DFT results

We ran r²SCAN+rVV10 with HSE06 band edges on a N-for-Se substitution in trigonal AgScP2Se6 (space group P-31c, trigonal) and found that its unpaired electrons (charge 0) is 1 and its unpaired electrons (charge -1) is 0.00.
We ran r²SCAN with HSE06 band edges on tetragonal Ga2SiS (space group I-42d, tetragonal) and found that its p type limit above valence band is 0.49 eV and its n type limit below conduction band is 0.57 eV.